[DFT (LDA)] vacancy-compensated Tm-doped Pca2₁ Hf0.5Zr0.5O2, Tm on 6.25% of cation sites and vacancies on 1.56% of O sites, mechanically free, single SQS configuration Hf15Zr15Tm2O63, uniform polarization flip, spacer layers turn polar and polar layers turn into spacers (remark: not checked against measurements): activation barrier for ferroelectric switching = 43.5 meV per formula unit, energy of the switched state relative to the initial state, with the dopant sites unchanged = 16.7 meV per formula unit, c-axis spontaneous polarization, half the polarization change on switching = 51.5 μC cm⁻²
[LDA on r2SCAN+rVV10 geometries] free-standing (-111) slab of monoclinic (P21/c) ZrO2 with 6 cation layers, with 2 H2O taken up on each face, doped with 1 Ge for Zr per 44 Å² cell, dopants in the outermost cation layer (remark: the same calculation in r2SCAN+rVV10 missed its lab check): segregation energy of Ge from the film's middle, negative if favorable = -0.642 eV per Ge
[binary-encounter-Bethe (BEB) theory on G0W0 levels//ωB97X-D3(BJ)] gaseous IrH(chd), name: (1,3-cyclohexadiene)hydridoiridium (remark: not checked against measurements): maximum total electron ionization cross section σ_max = 24.1 Å², electron energy E_max at peak ionization cross section = 69 eV
[RPBE//r2SCAN+rVV10] (0001) surface of β-Si3N4 with 6.0 NH2 nm⁻² and 6.0 NH nm⁻², etch step (*N)2(*NH)Si(NH2) + HF(g) + HF(g) → (*N)(*NH)SiF(NH2) + *NH + HF(g) (HF breaking the Si-N back bond (to *N), with a second HF as the proton's relay), 1.50 nm² surface cell (remark: not checked against measurements): ΔE_rxn (separated reactants → separated products) = 1.40 eV, minimum ΔE_rxn over the sites sampled (separated reactants → separated products) = 0.05 eV, ΔE from separated reactants to adsorbed products, prior to desorption = 1.31 eV
[r2SCAN+rVV10] c(4×4)α reconstruction of clean GaAs(001), reaction Ga(C2H5)3(g) → Ga(C2H5)2* + C2H5* (dissociative adsorption; Ga(C2H5)2 goes to the As atom and C2H5 to the Ga atom) at the two atoms of one dimer (bare Ga and bare As), dimer in the middle position of its block, in-plane cell area 1.28 nm²: zero-point vibrational contribution to ΔE_ads in the pre-reaction state = 0.03 eV, change in zero-point energy from the separated reactants to the product = 0.04 eV
[HSE06 on r2SCAN geometries] amorphous gallium zinc oxide with an atomic Ga:Zn ratio of 1:2, Ga atom (bonded to 4 O; 2.45 Å from the defect) at interstitial H (charge +1; as a hydroxyl; nearest metals Ga at 2.2 Å, Ga at 2.4 Å, Zn at 2.5 Å, Zn at 2.7 Å and Zn at 2.9 Å) (remark: such values missed their lab check; a learned potential made the glass): NQCC C_Q for Ga-71 = 19.2 MHz
[DFT-HSE06] rhombohedral YOF in R-3m, rhombohedral, cadmium replacing yttrium (CdY): shortest Cd–O bond length, q = +1 = 2.14 Å, Cd displacement from the ideal lattice site, charge state +1 = 0.44 Å, shortest Cd–O bond length, q = -3 = 2.46 Å, Cd displacement from the ideal lattice site, charge state -3 = 0.46 Å, shortest Cd–O bond length, q = -4 = 2.48 Å, Cd displacement from the ideal lattice site, charge state -4 = 0.57 Å
[rev-vdW-DF2] substitutional Fe on the Mo site next to Se vacancy in freestanding 2H-MoSe2 monolayer (remark: its spin or shape changed in this method; not checked against measurements): binding energy of the complex (positive if bound) for neutral pair from neutral constituents = 0.90 eV
[r2SCAN on r2SCAN+rVV10 geometries] free-standing Hf0.5Zr0.5O2 slab (parent phase: polar orthorhombic Pca21, orientation: (101), cation layers: 8), polarization along the c axis, alternating Hf/Zr layers, coverage of 3 HCl per 37 Å² on each surface (remark: not checked against measurements; includes the effect of the field from its faces' net charge; the bare film is only metastable; it may have no barrier to the lower form; only metastable): average adsorption energy E_ads per HCl molecule, referenced to the clean slab (negative if favourable) = -1.430 eV
[DD-PBE0 on r2SCAN geometries] an extra Ir atom in amorphous GeS2, Fermi level at mid-gap (remark: not checked against measurements; a learned potential made the glass; no lower charge was tried; the guest binds to a flaw of the glass in some cells): q of the most stable charge state = -1 e
[HSE06 ΔSCF] Al2SiO5 on (0001) GaN, N atom (bonded to 4 Ga at 1.90 to 2.00 Å; 2.3 Å from the defect's centre; 6.2 Å into the GaN from the interface at the N face (000-1) of GaN) at interstitial H (charge -1; 4.9 Å into the GaN from the interface at the N face (000-1) of GaN) in a stack (remark: atoms' shifts narrowly missed their lab check; one small model of the interface): N 1s core-level shift (CLS) referenced to the same atom in the defect-free cell = -0.62 eV
[harmonic transition-state theory on rev-vdW-DF2] reaction Ni(tmeda)Cl* → Ni(tmeda)* + Cl* on Si-terminated NiSi2(111), tmeda: tetramethylethylenediamine (remark: this method missed its lab check on barriers): 200 °C forward rate constant, log10(k/s⁻¹) = 10.2, 300 °C forward rate constant, log10(k/s⁻¹) = 10.7, 400 °C forward rate constant, log10(k/s⁻¹) = 11.0, log10 of the reverse rate constant in s⁻¹ at 300 °C, per site at unit coverages = 6.2
[r2SCAN+rVV10] alpha-cristobalite SiO2 (101) surface carrying 4.9 × 10¹⁴ single silanols/cm², band of the Si-O stretch of OH bonded to Si (mixed with the bend of OH bonded to Si; motion of the slab's own bonds; the higher in wavenumber of 2 such; 2 modes per cell) at the reacting site after the step O-H* + Hf(MeCp)2Me(OMe) → O-Hf(MeCp)2Me* + MeOH, cell area 1.6 nm² (remark: such values missed their lab check in r2SCAN+rVV10; the product may have lower forms): harmonic vibrational frequency (intensity-weighted average) = 969 cm-1, harmonic wavenumber after deuteration (H → D) = 911 cm-1
[r2SCAN+rVV10//rev-vdW-DF2] CCHCHO adsorbed on the Pt(111) surface (remark: the same calculation in rev-vdW-DF2 missed its lab check): formation energy relative to CH4(g), H2O(g) and H2(g) = 3.81 eV
[transition-state theory with Eckart tunneling on PW6B95-D3(BJ)//ωB97X-D3(BJ)] gas-phase protolysis MnCp2 + HCOOH → Mn(HCOO)Cp + CpH (remark: the same calculation in ωB97M-V missed its lab check on rates; a ground state's spin is unsure): log₁₀ of the rate coefficient in cm³ molecule⁻¹ s⁻¹ at 100 °C in the high-pressure limit = -14.9, log₁₀ of the rate coefficient in cm³ molecule⁻¹ s⁻¹ at 200 °C in the high-pressure limit = -14.8, log₁₀ of the rate coefficient in cm³ molecule⁻¹ s⁻¹ at 300 °C in the high-pressure limit = -14.7, log₁₀ of the rate coefficient in cm³ molecule⁻¹ s⁻¹ at 400 °C in the high-pressure limit = -14.6
[LDA on r2SCAN+rVV10 geometries] polar Pca2_1 HfO2(001) slab between the C faces of two TiC(111) electrodes shorted together, 8 cation planes thick, rock-salt TiC strained to fit the film, single domain, polarization counted from cubic fluorite (remark: not checked against measurements; an electrode reconstructed; an interface reacted): out-of-plane electric field E_film (negative if opposed to the polarization P) = 6.4 MV/cm
[r2SCAN with HSE06 band edges] MgAl2O4 spinel in Fd-3m, Bi on Al's site, in the growth that favours it most, with chemical potentials relative to the elements of -1.56 eV for Bi and -6.77 eV for Al (remark: an unsure finite-size correction; not checked against measurements): energy of formation for net charge +2 with the electron chemical potential at the VBM = -1.84 eV, energy of formation for net charge -3 with the electron chemical potential at the VBM = 22.61 eV, energy of formation for net charge -4 with the electron chemical potential at the VBM = 30.22 eV
[r2SCAN+rVV10] adsorbate-free Cu(111), band of the antisymmetric Mo-Cl stretch of Cl bonded to Cu and Mo (one mode per cell) at the reacting site after the step MoO2Cl2 → MoOCl2* + O*, cell area 0.9 nm² (remark: such values missed their lab check in r2SCAN+rVV10; the product may have lower forms): harmonic vibrational wavenumber ν̃ = 366 cm-1
[LC-ωPBE-D3(BJ)/SMD//B3LYP-D4] H3PO4-mediated Si–O bond scission in the SiO2 model cluster Si(OH)2F-OSiH3 in water, associative alternative to the lowest reaction path identified, at 1 M etchant with 6 more explicit waters (remark: this method missed its lab check): maximum Gibbs energy rise from the reactants or any minimum to a later transition state at 25 °C = 65.1 kJ/mol
[r2SCAN-D4//ωB97X-D3(BJ)] homogeneous gas reaction in which Rh(CH2CHCH2)(CO) oxidatively adds GeH4 to afford RhH(CH2CHCH2)(GeH3)(CO) (remark: the same calculation in ωB97M-V missed its lab check on transition metals' reaction enthalpies; the bond is only partly broken in the product): 298 K reaction enthalpy = -137.9 kJ/mol
[HSE06-D3//r2SCAN+rVV10] iPrOH adsorbed on fluorinated anatase TiO2(101), with 5.2 terminal F and 5.2 bridging F per nm², coverage 0.86 per nm², intact (remark: not checked against measurements): adsorption energy, defined as E(adsorbate/surface) − E(surface) − E(free adsorbate) = -0.58 eV
[binary-encounter-Bethe (BEB) theory on G0W0 levels//ωB97X-D3(BJ)] gaseous Sc(MeCp)3, name: tris(methylcyclopentadienyl)scandium (remark: not checked against measurements): total ionization cross section at an incident electron energy of 50 eV = 48.6 Å², total ionization cross section at an incident electron energy of 70 eV = 50.7 Å², total ionization cross section at an incident electron energy of 100 eV = 48.7 Å², total ionization cross section at an incident electron energy of 200 eV = 38.1 Å², total ionization cross section at an incident electron energy of 500 eV = 22.1 Å², total ionization cross section at an incident electron energy of 1000 eV = 13.3 Å²
[LAK on r2SCAN geometries] amorphous indium gallium oxide with an atomic In:Ga ratio of 1:1, O atom (bonded to 1 In and 2 Ga; 3.18 Å from the defect) at an O vacancy holding two H (charge +2; as one H on metal and a hydroxyl; the missing O was bonded to 3 Ga; nearest metals Ga at 1.9 Å, Ga at 2.0 Å, Ga at 2.4 Å, In at 3.3 Å and Ga at 3.3 Å) (remark: such values missed their lab check; a learned potential made the glass): ¹⁷O C_Q = 5.20 MHz
[ωB97M-V//ωB97X-D3(BJ)] the reactant complex of the gas-phase oxidative addition Ir(acac)(CO) + H2S → IrH(acac)(SH)(CO), singlet; acac: acetylacetonate (remark: not checked against measurements): H − H(separated reactants) at 298 K = -175.9 kJ/mol